When a defect pair of Si on the N site and Al incorporated on the Si sublattice in β-silicon nitride (N site type: 3 × Si at mean 1.74 Å, spin polarization 0 μB at q = 0 and 1 μB at q = -1, metastable minimum used for q = 0) is calculated with HSE (remark: one charge is never the lowest (negative U); the pair isn't bound at some charges), the configuration coordinate displacement ΔQ for the 0/-1 transition is 2.70 amu^½ Å and the largest atom displacement on changing charge state, 0/-1 is 0.35 Å.